Simulation summary

## monoclinic Cl3 Cu1 (space group C2/m, monoclinic)
EV93 results
net magnetic moment μ: 0.00 μ_B/atom

## MnRuPdAl (space group F-43m)
mBEEF results
remark: not the ground state
net magnetic moment μ: 1.04 μ_B/atom

## hexagonal titanium nitride (space group P-6m2, hexagonal), same cell size and shape as MoN
DFT-LDA results
net magnetic moment μ: 0.11 μ_B/atom

## tetragonal Au4 Hf1 Mn1 (space group P4/mmm, tetragonal)
HSE12s results
net magnetic moment μ: 0.74 μ_B/atom

## trigonal Ga2 Gd1 Sr1 Zn2 (space group P-3m1, trigonal)
LDA+U+SOC results
net magnetic moment μ: 1.18 μ_B/atom

## CuHfO3 (space group R3c)
PBEsol+SOC results
net magnetic moment μ: 0.19 μ_B/atom

## L12 VPd3, (111)-plane biaxial strain: +2.4%
r2SCAN+rVV10 results
remark: not the ground state
net magnetic moment μ: 0.35 μ_B/atom

## rhombohedral F6 Ni1 Rh1 (space group R-3, rhombohedral), ε_biax = +2.4% in the (0001) plane, all other strains zero
sX-LDA results
net magnetic moment μ: 0.38 μ_B/atom